crystal  space group  case  method  result
ZrSi2  Cmcm  Os migration by the interstitial mechanism, axes c < a < b  r2SCAN  Bader atomic charge of osmium in the transition-state configuration -1.81 e; m_Os at the TS 0 μB; relaxation volume at the saddle point 17.5 Å^3; d_min(Os-Si) at the TS 2.29 Å; d_min(Os-Zr) at the TS 2.79 Å
tungsten monocarbide (WC)  P-6m2, No. 187  Os diffusion via vacancies, replacing carbon, with a carbon-site vacancy as its partner  r2SCAN  Bader atomic charge of osmium in the transition-state configuration -0.98 e; m_Os at the TS 0.01 μB; relaxation volume at the saddle point 16.8 Å^3; d_min(Os-C) at the TS 2.19 Å; d_min(Os-W) at the TS 2.32 Å
ditungsten nitride (W2N)  I4_1/amd, No. 141  Os hopping between interstitial positions  r2SCAN  Q_Bader(Os), lowest-energy state -1.06 e; magnetic moment of the osmium atom in the minimum-energy configuration 0 μB; defect relaxation volume in the ground state 26.1 Å^3; shortest Os–W interatomic distance in the most stable configuration 2.31 Å; shortest Os–N interatomic distance in the most stable configuration 2.90 Å